DFT results

Formula & Space group & System & Theory & Computed E_gap [eV] \\
\hline
Al3NiSc2 & R-3m & - & PBEsol+DMFT & 0.00 \\
ordered Ga2S2Se0.5Te0.5 & C2/m & at 3 GPa & HSE06 & 0.00 \\